Task: estimate the DFT (r2SCAN) result for Cu2Al2SeS3 in C2.
Answer: NLO coefficient d_powder 3.97 pm/V, maximum SHG coefficient d for parallel pump and harmonic polarizations 6.49 pm/V and Miller coefficient 0.027 pm/V

Task: estimate the DFT (r2SCAN) result for melilite-type distrontium magnesium disilicate.
Answer: NLO coefficient d_powder 0.01 pm/V, maximum SHG coefficient d for parallel pump and harmonic polarizations 0.02 pm/V and Miller coefficient 0.002 pm/V